When the dissociation step *Al(CH₃)₂Cl₂ → *Al(CH₃)Cl₂ + *CH₃ on the (110) facet of NiAl terminated by both Al and Ni is calculated with RPBE//rev-vdW-DF2 (remark: an earlier saddle may be higher; only an estimate, as no saddle converged), the activation barrier relative to the adsorbed reactant is 0.86 eV.
When the dissociation of Si(CH₃)₂(OC(CH₃)(CHC(CH₃)(O)))* into acac* and Si(CH₃)₂* on the Ni(111) surface (acac: acetylacetonate) is calculated with optB88-vdW//rev-vdW-DF2 (remark: the same calculation in rev-vdW-DF2 missed its lab check), the activation barrier relative to the adsorbed reactant is 0.61 eV.
When the reaction O2* → 2 O* on Co/Si-terminated CoSi2(110) is calculated with RPBE//rev-vdW-DF2 (remark: it probably has a faster way to split), the activation barrier relative to the adsorbed reactant is 0.05 eV and the ETS relative to the gas-phase reactant is -2.35 eV.
We ran RPBE//rev-vdW-DF2 on the reaction CH2C* → CH2* + C* on Co(0001) and found that its activation barrier relative to the adsorbed reactant is 1.67 eV.
When the reaction Hacac* → acac* + H* on Ru(10-11) (Hacac: acetylacetone (enol), acac: acetylacetonate) is calculated with rev-vdW-DF2 (remark: this method missed its lab check), the activation barrier relative to the adsorbed reactant is 0.60 eV and the ETS relative to the gas-phase reactant is -1.54 eV.
We ran RPBE//rev-vdW-DF2 on the reaction Mo((CH3)3CN)(N(CH3)2)2* → Mo((CH3)3CN)(N(CH3)2)* + N(CH3)2* on Si-terminated tetragonal MoSi2(112) (remark: the barrier may be too low, as DFT didn't follow the whole path) and found that its activation barrier relative to the adsorbed reactant is 0.12 eV.
When the splitting of CHOH* into CH* and OH* on the NiSi₂(111) surface with silicon as the outermost layer is calculated with rev-vdW-DF2 (remark: this method missed its lab check), the activation barrier relative to the adsorbed reactant is 0.67 eV.
We ran RPBE//rev-vdW-DF2 on the reaction CH3F* → CH3* + F* on Al/Ir-terminated IrAl(110) and found that its activation barrier relative to the adsorbed reactant is 1.00 eV and its ETS relative to the gas-phase reactant is 1.10 eV.
We ran rev-vdW-DF2 on the splitting of surface-bound N₂H₄ into surface-bound NH₂NH and H on the molybdenum (110) surface already carrying 1.7 cyclopentadienyl ligands per square nanometer (surface cell area 1.75 nm²) (remark: this method missed its lab check on clean surfaces' barriers) and found that its activation barrier relative to the adsorbed reactant is 0.46 eV and its reverse Ea relative to isolated adsorbed products is 1.76 eV.
We ran rev-vdW-DF2 on the surface reaction CH₃NH* → CH₃N* + H* on the Si-terminated PtSi(011) surface (axes b < a < c) (remark: this method missed its lab check) and found that its activation barrier relative to the adsorbed reactant is 1.79 eV.
We ran rev-vdW-DF2 on the splitting of CH₂C(C)CH* into CH₂CC* and CH* on the RuAl(100) surface with aluminum as the outermost layer (remark: this method missed its lab check) and found that its activation barrier relative to the adsorbed reactant is 1.28 eV.
When WOI₄(a) → WOI₃(a) + I(a) on the Si-terminated (112) face of the tetragonal polymorph of WSi₂ is calculated with RPBE//rev-vdW-DF2 (remark: the surface itself rearranges), the activation barrier relative to the adsorbed reactant is 0.17 eV and the ETS relative to the gas-phase reactant is -1.71 eV.
When the reaction chain-C6* → CCCCC* + C* on Si-terminated IrSi(011) (axes b < a < c) (chain-C6: a chain of bare carbon atoms) is calculated with RPBE//rev-vdW-DF2, the activation barrier relative to the adsorbed reactant is 2.28 eV.
When the loss of one H atom from adsorbed CHCHCHCHCHO to the Ir(111) surface, leaving CHCHCHCCHO* and H* is calculated with optB88-vdW//rev-vdW-DF2 (remark: the same calculation in rev-vdW-DF2 missed its lab check), the activation barrier relative to the adsorbed reactant is 0.63 eV.
We ran r2SCAN+rVV10//rev-vdW-DF2 on SiF₂I* decomposition to SiFI* + F* on the Si termination of C49-TiSi₂(021) in the a < c < b cell setting (remark: the same calculation in rev-vdW-DF2 missed its lab check; a pose with a barely broken bond is lower) and found that its activation barrier relative to the adsorbed reactant is 0.82 eV.
When the reaction Ta(N(CH3)2)2(NH)* → Ta(N(CH3)2)2N* + H* on N-terminated ε-TaN(10-11) is calculated with rev-vdW-DF2 (remark: this method missed its lab check), the activation barrier relative to the adsorbed reactant is 0.88 eV.
We ran r2SCAN+rVV10//rev-vdW-DF2 on CCCCC(a) → CCCC(a) + C(a), Al₃Ti(110), Al termination (remark: the same calculation in rev-vdW-DF2 missed its lab check) and found that its activation barrier relative to the adsorbed reactant is 1.19 eV.
We ran optB88-vdW//rev-vdW-DF2 on the reaction Rh(C2H4)F5* → RhF5* + C2H4* on Al/Rh-terminated RhAl(110) (remark: the same calculation in rev-vdW-DF2 missed its lab check; only an estimate, as no saddle converged; further bonds break past the saddle) and found that its activation barrier relative to the adsorbed reactant is 1.08 eV.
We ran optB88-vdW//rev-vdW-DF2 on the reaction Ni(CH3NC(CH3)NCH2)(Me-amd)* → Ni(Me-amd)* + CH3NC(CH3)NCH2* on Ni-terminated δ-Ni2Si(100) (axes b < a < c) (Me-amd: N,N'-dimethylacetamidinate) (remark: the same calculation in rev-vdW-DF2 missed its lab check) and found that its activation barrier relative to the adsorbed reactant is 0.28 eV.
When the dissociation of SiH₂N(C(CH₃)(NCH(CH₃)₂))(CH(CH₃)₂)* into SiHN(C(CH₃)(NCH(CH₃)₂))(CH(CH₃)₂)* and H* on Co/Si-terminated CoSi(100) is calculated with rev-vdW-DF2 (remark: this method missed its lab check), the activation barrier relative to the adsorbed reactant is 0.25 eV.
We ran r2SCAN+rVV10//rev-vdW-DF2 on Mo(NH₃)Cl₃* → MoCl₃* + NH₃* on the Mo/N-terminated β-Mo₂N(001) surface (remark: the same calculation in rev-vdW-DF2 missed its lab check; may include the slab's own magnetism; the barrier may be far too high, as the path may not begin at the reactant's lowest pose) and found that its activation barrier relative to the adsorbed reactant is 0.50 eV.
When the reaction cyclo[CH(SiH₂)CHCHCHCH]* → cyclo[CH(SiH)CHCHCHCH]* + H* on Si-terminated NbSi₂(101̄2) is calculated with r2SCAN+rVV10//rev-vdW-DF2 (remark: the same calculation in rev-vdW-DF2 missed its lab check), the activation barrier relative to the adsorbed reactant is 0.77 eV.
We ran RPBE//rev-vdW-DF2 on the elementary step CH₃N(C)CH₂* + * → CH₃NC* + CH₂* on Cu(111) (remark: a stray imaginary mode, so a lower structure may lie near) and found that its activation barrier relative to the adsorbed reactant is 1.37 eV.
We ran RPBE//rev-vdW-DF2 on the splitting of SiF₃N(CH₃)₂* into N(CH₃)₂* and SiF₃* on the Mo₃Si(110) surface with silicon as the outermost layer (remark: DFT didn't follow the whole path; the reactant is unbound in this method, so this means little) and found that its activation barrier relative to the adsorbed reactant is 0.58 eV.